Simulation summary

| Crystal | Case | Functional | Remark | Shortest interfacial N–Ir bond, adsorbate N to surface Ir [angstrom] | d_max(N-H) within the adsorbate [angstrom] |
|---|---|---|---|---|---|
| NH2 on the (111) surface of iridium precovered with 6.8 CN species per nm² | lateral cell area: 1.03 nm² | rev-vdW-DF2 | the search may have missed a lower arrangement of the layer | 2.05 | 1.04 |